| Crystal | Space group | Case | Method | Remark | Total magnetic moment per atom [μB/atom] |
|---|---|---|---|---|---|
| TiWCu | - | (100) film, about 8 Å thick (on the ordered crystal's own axes), with Ag for the outermost Cu | r2SCAN | - | 0.1 |
| Fe5GaAl4 | P4/mmm | - | r2SCAN | doubtful: it relaxed to a cell whose proportions differ from the given one's by over 8% | 1.1 |
| Cr5Al(100) | Cmmm | 8.2 Å thick layer | PBEsol | doubtful | 0.4 |
| SrV3O8 | C2/m | (100) surface, 8.6 Å film | r²SCAN+rVV10 | - | 0.1 |
| Mn2CoFe3 | P-3m1 | - | PBEsol | - | 1.8 |
| Ruddlesden-Popper Sr3Fe2O6 | - | - | HSEsol | not the ground state | 0.9 |
| Mg2MnBr6 | P-31m | - | r²SCAN+rVV10 | - | 0.6 |
| Ba2PtNi | R3m | - | HSE06 | - | 0.0 |
| Mo2VSe5Te | Cm | - | OFR2 | - | 0.1 |
| SrCo2Ga2(100) | P4/nmm | 4.2 Å thick layer | PBEsol+SOC | - | 0.2 |
| NbCo6Al5(010) | Cmmm | 18.3 Å thick layer | HSE06 | - | 0.4 |
| CoPtZn2(110) | Fm-3m | 6.2 Å thick layer | PBEsol | - | 0.3 |
| MgNi3(0001) | P63/mmc | 8.2 Å thick layer | r2SCAN | - | 0.4 |
| Na3Li3Zn2NiO6 | P31m | - | PBEsol | - | 0.1 |
| BaMnPF(100) | P4/nmm | 7.9 Å thick layer | r²SCAN+rVV10 | - | 1.0 |
| ScCr2Ga4(101) | I4/mmm | 11.8 Å thick layer | SOGGA | doubtful | 0.3 |
| Sc2MnRh3 | P-3m1 | - | HSE06 | - | 0.8 |
| ScCoGe | - | (10-10) surface slab, thickness: approx. 11 Å, indexing: ordered cell, substitution: Hf for outermost Sc | PBEsol | doubtful | 0.0 |
| GdPd2Ga2Si | Cmmm | - | PBEsol | - | 1.2 |
| CoAgCu4 | P4mm | - | WC | - | 0.3 |
| TlNiGaF6(11-20) | P312 | 5.2 Å thick layer | HISS | - | 0.2 |
| UBi | Fm-3m | - | r2SCAN | - | 1.5 |
| Sc3Ir2Co | P-3m1 | (10-10) surface, 7.7 Å film | r2SCAN | - | 0.2 |
| FePt2(101) | I4/mmm | 13.2 Å thick layer | HSEsol | - | 1.4 |